Computed values

HfO2 on Si(001), Hf atom (bonded to 5 O at 1.96 to 2.15 Å; 3.7 Å from the defect's centre; 2.3 Å into the amorphous HfO2 from the interface) at a Si vacancy (charge 0; 0.4 Å into the Si from the interface) in a stack by r2SCAN ΔSCF on HSE06 geometries (remark: atoms' shifts narrowly missed their lab check; one small model of the interface; the frozen core made Hf's shifts 21% too large in test molecules) -> core-level Hf 4f binding-energy shift (relative to the mean line inside the amorphous HfO2 without the defect) 0.13 eV
amorphous HfO2/monolayer WS2 stack, Hf atom (bonded to 5 O at 1.99 to 2.18 Å and 1 Hf at 3.56 Å; 2.0 Å from the defect's centre; 5.1 Å into the amorphous HfO2 from the interface) at an O vacancy (charge +1; spin moment 1 μB; 3.2 Å into the amorphous HfO2 from the interface) in a stack by HSE06 ΔSCF on HSE06+D3(BJ) geometries (remark: atoms' shifts narrowly missed their lab check; one small model of the interface; the mean of any spin-split line; the frozen core made Hf's shifts 21% too large in test molecules) -> core-level Hf 4f binding-energy shift (relative to the mean line inside the amorphous HfO2 without the defect) 0.08 eV
monoclinic HfO2(001) on amorphous SiO2, Hf atom (bonded to 6 O at 1.92 to 2.35 Å; 3.4 Å from the defect's centre; 1.2 Å into the monoclinic HfO2 from the interface) at an O vacancy (charge 0; 3.4 Å into the monoclinic HfO2 from the interface) in a stack by PBEsol ΔSCF on HSE06 geometries (remark: atoms' shifts narrowly missed their lab check; one small model of the interface; the frozen core made Hf's shifts 21% too large in test molecules) -> core-level Hf 4f binding-energy shift (relative to the same atom without the defect) -0.20 eV, initial-state part of the Hf 4f shift (relative to the same atom without the defect) -0.03 eV, final-state (screening) part of the Hf 4f shift (relative to the same atom without the defect) -0.17 eV
ordered Hf0.5Zr0.5O2 in Pc, monoclinic, lanthanum–vacancy defect pair (La_Zr–v_O), polar orthorhombic phase, Hf and Zr in alternate (001) planes, charge -3, on the O site with 2 Zr at 2.04 to 2.16 Å and 1 Hf at 2.13 Å, atom: Hf with 6 O at 2.05 to 2.51 Å, 2.0 Å from the defect by PBEsol ΔSCF on r2SCAN geometries (remark: such values missed their lab check, which had only other elements; the frozen core may make Hf's shifts 10 to 20% too large) -> core-level Hf 4f binding-energy shift (relative to the perfect crystal) -1.47 eV
a-HfO2/a-In3GaZn2O8 stack, Hf atom (bonded to 7 O at 2.03 to 2.30 Å; bonded to the added O; 3.2 Å into the amorphous HfO2 from the interface) at interstitial O (charge -2; 2.7 Å into the amorphous HfO2 from the interface) in a stack by HSE06 ΔSCF (remark: atoms' shifts narrowly missed their lab check; one small model of the interface; includes a wider rearrangement of the stack; atoms move off their sites; the frozen core made Hf's shifts 21% too large in test molecules) -> core-level Hf 4f binding-energy shift (relative to the mean line inside the amorphous HfO2 without the defect) -0.23 eV
a-HfO2/a-In2O3 stack, Hf atom (bonded to 6 O at 1.96 to 2.33 Å; 2.3 Å from the defect's centre; 0.6 Å into the amorphous HfO2 from the interface) at an O vacancy (charge 0; 1.3 Å into the amorphous In2O3 from the interface) in a stack by HSE06 ΔSCF (remark: atoms' shifts narrowly missed their lab check; one small model of the interface; the frozen core made Hf's shifts 21% too large in test molecules) -> core-level Hf 4f binding-energy shift (relative to the mean line inside the amorphous HfO2 without the defect) -0.45 eV
metal-insulator-metal stack of monoclinic (001) HfO2 with (111) TiN electrodes, Hf atom (bonded to 5 O at 1.97 to 2.23 Å; bonded to the added O; 2.6 Å into the monoclinic HfO2(001) from the electrode's outer plane) at interstitial O (0.9 Å outside the electrode's outer plane) in a stack by r2SCAN ΔSCF (remark: atoms' shifts narrowly missed their lab check; one small model of the interface; without the defect, a final state screened by an electron from the metal, up to 1 eV under the poorly screened one; a final state screened by an electron from the metal, up to 1 eV under the poorly screened one; the frozen core made Hf's shifts 21% too large in test molecules) -> core-level Hf 4f binding-energy shift (relative to the same atom without the defect) 0.04 eV
hexagonal lanthanum oxide in P-3m1, trigonal, hafnium–oxygen defect pair (Hf_La–O_i), charge -1, atom: Hf with 5 O at 1.95 to 2.20 Å, part of the defect by r2SCAN ΔSCF (remark: such values missed their lab check, which had only other elements; the frozen core may make Hf's shifts 10 to 20% too large) -> core-level Hf 4f binding-energy shift (relative to Hf on La's site at charge +1) -0.73 eV, initial-state part of the Hf 4f shift (relative to Hf on La's site at charge +1) -0.80 eV, final-state (screening) part of the Hf 4f shift (relative to Hf on La's site at charge +1) 0.07 eV
a-HfO2/a-Al2O3 stack, Hf atom (bonded to 6 O at 2.05 to 2.27 Å and 1 F at 2.12 Å; bonded to the added F; 1.5 Å into the amorphous HfO2 from the interface) at an O vacancy with added F (charge +1; 0.1 Å into the amorphous Al2O3 from the interface) in a stack by HSE06 ΔSCF (remark: atoms' shifts narrowly missed their lab check; one small model of the interface; includes a wider rearrangement of the stack; atoms move off their sites; the frozen core made Hf's shifts 21% too large in test molecules) -> core-level Hf 4f binding-energy shift (relative to the same atom without the defect) 0.39 eV
o-Hf0.5Zr0.5O2(100) on a-SiO2, Hf atom (bonded to 6 O at 1.94 to 2.54 Å and 1 H at 2.10 Å; bonded to the added H; 1.3 Å into the orthorhombic Hf0.5Zr0.5O2 from the interface) at an O vacancy with added H (charge -1; 0.3 Å into the amorphous SiO2 from the interface) in a stack by PBEsol ΔSCF on HSE06 geometries (remark: atoms' shifts narrowly missed their lab check; one small model of the interface; the alloy is an ordered stand-in; atoms move off their sites; the frozen core made Hf's shifts 21% too large in test molecules) -> core-level Hf 4f binding-energy shift (relative to the same atom without the defect) -0.63 eV, initial-state part of the Hf 4f shift (relative to the same atom without the defect) -0.38 eV, final-state (screening) part of the Hf 4f shift (relative to the same atom without the defect) -0.25 eV
HfO2/SiO2/Si(110), Hf atom (bonded to 5 O at 1.87 to 2.10 Å; 3.6 Å from the defect's centre; 4.0 Å into the amorphous HfO2 from the SiO2/HfO2 interface nearest the channel's lower face) at interstitial H (charge +1; 2.4 Å into the amorphous HfO2 from the SiO2/HfO2 interface nearest the channel's lower face) in a stack by HSE06 ΔSCF (remark: atoms' shifts narrowly missed their lab check; one small model of the interface; a final state kept from drawing electrons into an empty level; the frozen core made Hf's shifts 21% too large in test molecules) -> core-level Hf 4f binding-energy shift (relative to the mean line inside the amorphous HfO2 without the defect) -0.31 eV